DFT results

5-atom magnesium cluster supported on monolayer HfS2 in the 1T phase, lowest-energy isomer identified, without surface reaction; PBEsol (remark: the same calculation in r2SCAN+rVV10 missed its lab check); binding energy per atom relative to isolated adatoms (positive = bound): -0.23 eV; adatom detachment energy (one atom, final state an isolated adatom): 0.05 eV; E/atom above the bulk metal: 0.19 eV; energy released per atom on forming the adsorbed cluster from free gas-phase atoms (positive if exothermic): 1.52 eV; reaction energy for dissociation into adsorbed fragments of 3 and 2 atoms: 0.08 eV